Computed values

| compound | space group | case | functional | result |
|---|---|---|---|---|
| forsterite (Mg2SiO4) | #62 | (010) face, terminated by a half-occupied layer of Mg, with O beneath | r2SCAN | outward relaxation of surface Mg atoms relative to the slab center -0.24 Å |
| (0001)-oriented AuLuSi surface | #187 | terminated by a half-occupied layer of Lu, with Au beneath | r2SCAN | outward relaxation of surface Lu atoms relative to the slab center -0.25 Å |
| Fe5O7 | C2/m | (201) surface, ending in half a plane of O over FeO | r2SCAN | outward relaxation of surface O atoms relative to the slab center 0.36 Å |
| (001)-oriented anatase TiO2 surface | - | O-terminated, with Ti beneath | r2SCAN | outward relaxation of surface O atoms relative to the slab center 0.09 Å |
| Y2MgZn4 | C2/m | (100) surface, ending in half a plane of Mg over Zn | r2SCAN | outward relaxation of surface Mg atoms relative to the slab center -0.17 Å |
| (100)-oriented MgOHF surface | #62 | O-terminated, with H beneath | r2SCAN | outward relaxation of surface O atoms relative to the slab center 0.17 Å |
| (001)-oriented NiHoSi2 surface | #63 | NiHoSi2-terminated, with NiHoSi2 beneath | r2SCAN | outward relaxation of surface Ho atoms relative to the slab center -0.05 Å; outward relaxation of surface Ni atoms relative to the slab center -0.01 Å; outward relaxation of surface Si atoms relative to the slab center 0.05 Å |
| (0001)-oriented Al3Ba3P5 surface | #167 | terminated by 3 Ba, with 3 P beneath | r²SCAN+rVV10 | outward relaxation of surface Ba atoms relative to the slab center -0.37 Å |
| (110)-oriented cubic YOF surface | #216 | terminated by a half-occupied layer of YOF, with YOF beneath | r2SCAN | outward relaxation of surface Y atoms relative to the slab center -0.23 Å; outward relaxation of surface O atoms relative to the slab center -0.19 Å; outward relaxation of surface F atoms relative to the slab center 0.12 Å |
| (010)-oriented La6BO6N3 surface | #63 | terminated by 2 O, with LaN beneath | r2SCAN | outward relaxation of surface O atoms relative to the slab center -0.12 Å |
| (110)-oriented MgGe2O5 surface | #2 | O-terminated, with O, O and O beneath | r2SCAN | outward relaxation of surface O atoms relative to the slab center 0.01 Å |
| (10-10)-oriented RhScAs surface | #189 | Sc-terminated, with As beneath | r2SCAN | outward relaxation of surface Sc atoms relative to the slab center -0.15 Å |